Calculated properties

ωB97M-V//ωB97X-D3(BJ) gives gaseous Cr(CO)4(NCMe) (name: (acetonitrile)tetracarbonylchromium) a Cr 3d weight in the hole orbital created by vertical ionization of 70 %, an O 2p weight in the hole orbital created by vertical ionization of 15 %, a C 2p weight in the hole orbital created by vertical ionization of 12 % and a r_rms of the orbital vacated on vertical ionisation of 1.6 Å.